Calculated properties

BaLa5Se8 in I-4
functional: DFT-LDA
remark: doubtful: it includes the strain energy of another functional's geometry
formation energy per atom: -2.05 eV per atom

Sr2UCdO6 in Fm-3m
functional: HSE06 hybrid DFT
formation energy per atom: -2.71 eV per atom

C7H8N2O2 in Cc
functional: r2SCAN+rVV10
remark: doubtful: it includes the strain energy of another functional's geometry
formation energy per atom: -0.17 eV per atom

TaMoNiGa5 in Pmm2
functional: mBEEF
remark: doubtful: it includes the strain energy of another functional's geometry
formation energy per atom: -0.26 eV per atom

Ti2Pt2S3Se5 in Pm
functional: TM
remark: doubtful: it includes the strain energy of another functional's geometry
formation energy per atom: -0.80 eV per atom

Nb3WCo2Si4 in C2
functional: PET-OMat-S (machine-learned potential)
formation energy per atom: -0.59 eV per atom

LaYGeN2O2 in P3m1
functional: SevenNet-0 (machine-learned potential)
formation energy per atom: -1.71 eV per atom

CoAgInSb in P2/m
functional: DFT-LDA
remark: doubtful: it includes the strain energy of another functional's geometry
formation energy per atom: 0.16 eV per atom

Ta2Ir3Co3 in Pm
functional: MS2
remark: doubtful: it includes the strain energy of another functional's geometry
formation energy per atom: -0.46 eV per atom

CaCuO2 in Cmmm
functional: SevenNet-l3i5 (machine-learned potential)
formation energy per atom: -1.72 eV per atom

CaZnO2 in Pmmn
functional: r2SCAN meta-GGA
remark: doubtful: it includes the strain energy of another functional's geometry
formation energy per atom: -2.36 eV per atom

Zr3Ta5N8 in Amm2
functional: MACE-MPA-0 (machine-learned potential)
formation energy per atom: -1.30 eV per atom